Calculated properties

m-ZrO<sub>2</sub>, Ge<sub>Zr</sub> center, charge-state-specific ground-state geometry / DD-r2SCAN (remark: not checked against measurements) / transition level (2−/0) above E<sub>v</sub> 4.30 eV / d(E<sub>T</sub> − E<sub>V</sub>)/dp, 0/-2 level 48 meV/GPa / pressure coefficient of E<sub>C</sub> − ε(0/-2) -46 meV/GPa
the gas-phase dissociation LuOCl⁻ → LuCl⁻ + O / ωB97M-V//ωB97X-D3(BJ) (remark: not checked against measurements) / D(0 K) 6.86 eV